Simulation summary

| Crystal | Space group | System | Method | Remark | Result |
|---|---|---|---|---|---|
| CH3CH2OH on the (0001) surface of ruthenium precovered with 9.8 oxygen atoms per nm² | - | 1.02 nm² cell | r2SCAN+rVV10//rev-vdW-DF2 | the same calculation in rev-vdW-DF2 missed its lab check on clean surfaces | adsorption energy ΔE_ads (exothermic negative) -1.43 eV; shift in adsorption energy vs. the clean surface (positive if weaker) -0.41 eV |
| cubic AsB | - | Ni_B, charge +1, no free-carrier scattering | r2SCAN + T-matrix and Boltzmann transport | this method missed its lab check on dopants that give free carriers; rough, as its electronic state depends on the k-points | defect concentration giving ΔκL/κL,0 = −10% at 300 K 3.1e+17 cm⁻³; defect concentration giving ΔκL/κL,0 = −50% at 300 K 3.2e+18 cm⁻³ |
| OH adsorbed on the Al/Ru termination of RuAl(110) | - | - | rev-vdW-DF2 | - | Bader charge on the adsorbate (net) -0.85 e; adsorption-induced work function change at a coverage of one adsorbate per 1.01 nm² -0.41 eV; highest harmonic vibrational frequency of the adsorbate 3595 cm^-1 |
| ScF3(100) at its sixfold site | - | ligand transfer F* + BCl3 → Cl* + BFCl2, which hands Cl to a top Sc atom (originally bonded to 6 F), 1.62 nm² cell | r2SCAN+rVV10 | - | ZPE correction to Ea (from the adsorbed state) -0.01 eV; ΔZPE of the transition state relative to the separated reactants 0.04 eV; ΔZPE_ads (before reaction) 0.05 eV; ZPVE correction to ΔE_rxn (separated products relative to separated reactants) 0.03 eV |
| reaction Hacac* → acac* + H* on Ni/Si-terminated NiSi(010) (axes b < a < c) | - | Hacac: acetylacetone (enol), acac: acetylacetonate | harmonic transition-state theory on RPBE//rev-vdW-DF2 | - | log10 k_fwd (s⁻¹) at 200 °C 10.8; log10 k_fwd (s⁻¹) at 300 °C 11.2; log10 k_fwd (s⁻¹) at 400 °C 11.5; log10 of the reverse rate constant in s⁻¹ at 300 °C, per site at unit coverages 1.8; log10 of the reaction probability per incident gas molecule at 300 °C -4.4 |
| [As(H2PO4)2(OH)] in aqueous solution | - | trigonal pyramidal, singlet, ligand bound by 2 phosphoryl O, protonated at phosphoryl O ×4; ligand, in any protonation state: phosphate | ωB97M-V/SMD//B3LYP-D4 with no outer waters | - | highest occupied molecular orbital (HOMO) energy -11.258 eV; lowest unoccupied molecular orbital (LUMO) energy (state may be diffuse) 0.809 eV; solvation energy ΔE_solv in implicit solvent -105.4 kJ/mol; dipole moment 7.37 D |
| hydroxylated (0001) surface of hexagonal La2O3 with 10.0 OH groups per nm² | - | O atom (in CH4AlO; bonded to H and Al, and to La of the surface; accepting 2 H bonds from O) of the adsorbed product of the step O-AlMe2* + H2O → O-AlMe(OH)* + CH4 (earlier: AlMe3 monomer binds at O-H and loses Me as CH4), coverage 0.83 per nm² | HSE06 ΔSCF on r2SCAN+rVV10 geometries | its lab check passed, but had no case like this; one of several forms of this termination; the surface is metastable, as it has a lower form; the substrate's O line converged slowly; the product may have lower forms; a little less sure, as it converged slowly | XPS chemical shift of O 1s from the substrate component 3.87 eV |
| thermal ALD of NiAl on Al-terminated NiAl(100) from Ni(tmeda)Cl2, then Al(CH3)2Cl, then H2 | - | doses: 10 Pa for 2 s then 100 Pa for 10 s then 100 Pa for 10 s, with 5 s purges, tmeda: tetramethylethylenediamine | a mean-field microkinetic model on optB88-vdW//rev-vdW-DF2 (worse than guessing on published processes) | this model missed its lab check; growth from the precursor alone may be false; the precursor already loosens a ligand as it lands; the model has no sink for the precursor's carbon, so any that stays limits growth; saturation is unsure, as dense layers rebuild the surface; no growth of NiAl, with solid C favoured; that may be false, as this functional puts deposition too far uphill; not yet steady | net number of Al atoms deposited per unit area per cycle at 100 °C 0.00 atoms/nm²; net number of Ni atoms deposited per unit area per cycle at 100 °C 0.051 atoms/nm²; net number of Al atoms deposited per unit area per cycle at 200 °C 0.035 atoms/nm²; net number of Ni atoms deposited per unit area per cycle at 200 °C 0.032 atoms/nm² |
| hexagonal B2Ta | P6/mmm | vacancy-mediated zinc diffusion, on Ta's site, paired with a vacancy of Ta | r²SCAN | not checked against measurements; the ideal crystal is unstable in this method; an upper bound; activation energies built on it missed their lab check | migration barrier within the (001) plane 5.41 eV; upper limit on the migration energy for diffusion in all three dimensions 7.73 eV; energy of the highest solute–vacancy exchange transition state above the lowest-energy solute–vacancy pair 0.05 eV |
| amorphous indium gallium oxide with an atomic In:Ga ratio of 1:5 | - | O atom (bonded to 3 Ga; 3.27 Å from the defect) at interstitial H (charge +1; as a hydroxyl; nearest metals Ga at 2.5 Å, In at 2.6 Å, Ga at 2.6 Å, Ga at 2.7 Å and In at 2.8 Å) | r²SCAN | not checked against measurements; a learned potential made the glass; without the cell's charged background, about 0.2 eV higher per unit of positive charge; with the core hole its sign may differ | initial-state O 1s binding energy relative to the average for oxygen in the defect-free film 0.32 eV; initial-state O 1s core-level shift (CLS) from the same atom's binding energy in the pristine structure 0.37 eV |
| homogeneous gas-phase abstraction Ru(C4H6)(C6H5C2H5) + NH2 → Ru(cyclo[C(CHCH3)CHCHCHCHCH])(CH2CHCHCH2) + NH3 | - | PhEt: ethylbenzene | PBE0-D3(BJ)//ωB97X-D3(BJ) | the same calculation in ωB97M-V missed its lab check on activation energies | activation enthalpy at 298 K relative to the separated reactants on the doublet surface 2.7 kJ/mol |
| the aqueous oxidation of the Si-H bond of Si(SiH3)3-H (a cluster model of silicon) by H2O2 | - | 2 further explicit waters, etchant at 1 mol/L, multistep oxidation | LC-ωPBE-D3(BJ)/SMD//B3LYP-D4 | this method missed its lab check | activation free energy at 25 °C (largest rise from the reactants or any earlier minimum) 161.9 kJ/mol; log₁₀(k_TST/s⁻¹) per bond (25 °C, [etchant] = 1 M) -15.6 |
| single P adatom on the Ir(100) surface | - | - | transition-state theory on RPBE with r2SCAN+rVV10's prefactor | the same calculation in r2SCAN+rVV10 missed its lab check on barriers | k_hop per path along the easiest direction (T = 25 °C) 2.2e-07 s⁻¹; k_hop per path along the easiest direction (T = 100 °C) 0.0017 s⁻¹; k_hop per path along the easiest direction (T = 250 °C) 46 s⁻¹; k_hop per path along the easiest direction (T = 400 °C) 13000 s⁻¹ |
| gas-phase dissociation Co(CO)2(NO)(thf)⁻ (in loosely held pieces) → Co(CO)2(NO)⁻ + THF | - | thf: tetrahydrofuran | ωB97M-V//ωB97X-D3(BJ) | not checked against measurements; spin-contaminated | 0 K dissociation energy 0.33 eV |
| Nb(CH3)3Cl2···N2H4 precursor complex on the gas-phase protolysis pathway to Nb(NH2NH)(CH3)2Cl2 + CH4 | - | singlet | PW6B95-D3(BJ)//ωB97X-D3(BJ) | not checked against measurements | enthalpy minus the summed enthalpies of the isolated reactants, all at 298 K -59.7 kJ/mol |
| rhombohedral AlLaO3 | R-3c | Cu_Al, net spin 1 μB at charge +1 and 2 μB at charge 0 | HISS | from an extrapolated curve; such barriers missed their lab check, and real ones can be far lower | Marcus barrier for hole capture in charge state 0 0.10 eV |
| bixbyite In2O3 | Ia-3 | Ga on In's site next to a vacancy of In, on the In site with 6 O neighbours at a mean 2.19 Å and the In site with 6 O neighbours at a mean 2.19 Å, net spin 2 μB at charge +1 and 1 μB at charge 0 | HSE06 | the same atoms are lower as another defect; such energies were too low in their lab check | vertical photoluminescence energy for electron capture at charge +1 0.66 eV; vertical photoionization energy for electron emission from charge state 0 2.58 eV |
| a 6-atom Co cluster on monolayer MoTe2 | - | lowest form found, unreacted with the surface | rev-vdW-DF2 | the same calculation in r2SCAN+rVV10 missed its lab check; an atom lies within the surface; a larger cell may hold a lower, longer shape; rests on an intact structure that is metastable against reacting with the surface | energy per atom above the bulk-metal reference 1.86 eV; Eb/n relative to isolated gas-phase atoms (positive = bound) 3.31 eV |
| cubic MgSe4Zn3 | P-43m | Er_Zn, an ordered alloy | r2SCAN with HSE06 band edges | this method missed its lab check | maximum stable charge state 1 e; lower end of the stable charge-state range 0.00 e |
| wurtzite AlN alloyed with Li and P at 16.7% and 16.7% of the cation sites, respectively | - | stress-free, one quasi-random Al32Li8P8N48 cell, uniform polarization reversal through the layered hexagonal structure | r2SCAN+rVV10 | - | mean displacement of the anion sublattice relative to the cation sublattice 1.160 Å; effective charge per anion over the polarisation reversal path -3.02 e |
| hexagonal Si2Ta | P6_222 | one O atom captured by the Si monovacancy | r²SCAN | not checked against measurements | base-10 logarithm of the number of vacancies per host atom needed to bind half of the oxygen atoms at 100 °C -23.1; base-10 logarithm of the number of vacancies per host atom needed to bind half of the oxygen atoms at 400 °C -13.0; base-10 logarithm of the number of vacancies per host atom needed to bind half of the oxygen atoms at 800 °C -8.3 |
| vacant O site with 2 N occupying 2 adjacent O sites, near the amorphous HfO2/amorphous In2O3 interface | - | 2.0 Å into the amorphous HfO2 from interface 1 | r²SCAN | one site in one model; the defect moves or rebonds away from this site; a nearby site is lower; a lower state of another sort isn't counted; an unsure charge correction; the same calculation in HSE06 missed its lab check | Et − Ev (+6/+2), a-In2O3 0.96 eV |
| Si(110), with one H on each top Si atom | - | N atom (in F2HN, which has no bond to the surface; bonded to H and 2 F; donating an H bond to F) of reacted NF3 (split into F2HN (with H from the slab, with no bond to the surface) and F (on Si)), coverage 0.80 per nm² | r2SCAN+rVV10 | other products may be lower | d_N-H 1.03 Å; d_N-F 1.41 Å; H···F distance of the donated hydrogen bond 2.02 Å; vertical offset Δz from the highest non-H atom of the pre-adsorption surface 3.8 Å |
| amorphous In-Ga-Zn oxide (In:Ga:Zn = 1:1:2) | - | O atom (neighbours Zn at 1.90 Å (which has 4 O), Zn at 1.92 Å (4 O), Zn at 1.97 Å (4 O), Zn at 2.05 Å (4 O)), defect-free, quenched sample 5, 1 eV broadening, energy scale calibrated to ZnO's measured peak | LAK with a full core hole on r2SCAN geometries | not checked against measurements; a learned potential made the glass | O K-edge absorption cross section at the 1st of 3 peaks 1.02 Mb; absolute height of the 2nd of 3 peaks in the oxygen K-edge absorption spectrum 0.91 Mb; σ_abs at the 3rd of 3 O K-edge peaks 0.47 Mb |
| HCHO* dissociation to HCO* and H* on the PhEt-covered Mo(110) surface (1.7 PhEt/nm²) | - | 1.75 nm² cell, PhEt: ethylbenzene | harmonic transition-state theory on optB88-vdW//rev-vdW-DF2 | the same calculation in rev-vdW-DF2 missed its lab check on clean surfaces' barriers; the search may have missed a lower arrangement of the layer | log10 k_fwd (s⁻¹) at 200 °C 9.8; log10 k_fwd (s⁻¹) at 300 °C 10.4; log10 k_fwd (s⁻¹) at 400 °C 10.8; log10 of the reverse rate constant in s⁻¹ at 300 °C, per site at unit coverages 5.2 |
| amorphous indium gallium oxide with an atomic In:Ga ratio of 3:1 | - | In atom (bonded to 6 O; 3.96 Å from the defect) at interstitial H (charge -1; as H on metal; nearest metals Ga at 1.7 Å, In at 2.0 Å, Ga at 2.6 Å, In at 3.6 Å and Ga at 3.7 Å) | r²SCAN | not checked against measurements; a learned potential made the glass; usually not the lowest form at this charge; without the cell's charged background, about 0.2 eV higher per unit of positive charge; with the core hole its sign may differ | initial-state In 1s binding energy relative to the average for indium in the defect-free film -0.41 eV; initial-state In 1s core-level shift (CLS) from the same atom's binding energy in the pristine structure 0.01 eV |
| As vacancy near the interface of pseudomorphic In0.5Ga0.5As on InP(001) | - | 6.6 Å into the In0.5Ga0.5As from interface 1, at a site bonded to 2 Ga + 2 In | HSE06 | one site in one model; the defect moves or rebonds away from this site; not converged with the cell's size; this method missed its lab check | U_eff = E(q+1) + E(q−1) − 2E(q) at q = -2 -0.19 eV |
| hydroxylated bixbyite Y2O3(111), with 3.1 bridging OH per nm² | - | surface O atom (bonded to H and Y, and to Al of the adsorbate; 1.0 Å above the adsorbate-free surface's top heavy atom) beside the adsorbed product of the step O-H* + AlMe3 → O-AlMe2* + CH4, coverage 0.52 per nm² | r2SCAN+rVV10 | the product may have lower forms | d_O-H 0.96 Å; d_O-Y 2.33 Å; bond length between surface O and adsorbate Al 1.85 Å |
| Na_Ru substitutional defect in amorphous Ru50Zr50 | - | mean over sites | r²SCAN | a learned potential made the glass | QB(Na) 0.69 e; volume of the Bader basin of Na 7.6 Å^3; Na magnetic moment 0 Bohr magnetons; separation of the sodium atom from its closest neighbor 2.78 Å |
| BCl3 on bare beta-Si3N4(10-10) | - | coverage 0.76 per nm², intact | r2SCAN+rVV10 | at best metastable, as a reacted form is lower in r2SCAN+rVV10; a bond of the surface opens | shortest Cl-Si bond length between adsorbate and surface 2.20 Å; shortest B-N bond length between adsorbate and surface 1.55 Å; maximum adsorption-induced B–Cl bond length change 0.294 Å |
| adsorbed O2 on bare Ag(111) | - | coverage 0.87 per nm², intact | vdW-DF2 | - | shortest O-Ag bond length between adsorbate and surface 2.44 Å |
| α-quartz O2Si | - | Mg_Si-Ge_Si, charge -1, spin 1/2, about C1 symmetry, nucleus: Si with 4 O at 1.61 to 1.62 Å, 5.78 Å from the atom with the most spin | HSE06 | HSE06, which gave the structure, may spread the hole too far | N↑ − N↓ in the atom's Voronoi cell 0.000 electrons |